First-principles data

The (001) surface of Fe2Mo3O12 (space group P21/c) was studied in the study of adsorption in HSE06+D4 (starting from r²SCAN's structures), where its adsorption energy of OH by HSE06+D4 equals 2.34 eV.
Ni7Pd2 (space group Immm) (double counting: fixed, kelvin: 600) was studied in r²SCAN+DMFT at 600 K with a fixed double counting, where its magnetic ions' share of the states at the poorer edge of the gap by DMFT, taken as 0 if there is no gap or a wide band sets it equals 0.00 %.
Na6Ca4(O2)(SO4)6 (space group P1) was studied in r2SCAN, where its calculated band gap equals 3.88 eV.
Within r2SCAN, Sc4SrO6 (space group Cmcm, no. 63) is found to have a shear modulus of 86 GPa and a Young's modulus of 219 GPa.
The (21-30) surface of WTi2 (space group P-3m1, no. 164) was studied in r2SCAN, where its work function equals 4.12 eV.
Within HSE06, GaBiO4 (space group Cmmm, no. 65) is found to have a calculated band gap of 1.09 eV.
The (111) surface of GaCuTiGe (space group Pmmm, no. 47) was studied in r2SCAN, where its work function equals 4.52 eV.
Within r²SCAN+rVV10, Dy2NF2 (space group P-3m1, no. 164) is found to have a formation energy of -3.19 eV/atom.
The (100) surface of GaZn2Li4SbS8 (space group C2, no. 5) was studied in band alignment in G0W0 (on r²SCAN's bands), where its ionisation energy by G0W0 at the most stable face equals 7.85 eV and its electron affinity by G0W0 equals 4.78 eV.
Ni4MgO8 (space group R-3m, no. 166) was studied in r²SCAN+U, where its formation energy equals -1.19 eV/atom.
The (110) surface of inverse spinel TiMg2O4 (space group Imma, no. 74) was studied in PBEsol, where its surface energy equals 1.04 J/m2.
Y3SbS6 (space group R-3, no. 148) was studied in r²SCAN+rVV10, where its calculated band gap equals 1.75 eV.